{"compound": "Ar-doped Σ5 (001) twist grain boundary in bcc Mo", "system": "substituting on the most compressed Mo site, one solute atom per 0.99 nm²", "method": "r2SCAN", "remark": "this method missed its lab check", "segregation energy relative to a substitutional site in bulk Mo (negative = favorable segregation) [eV]": -1.25}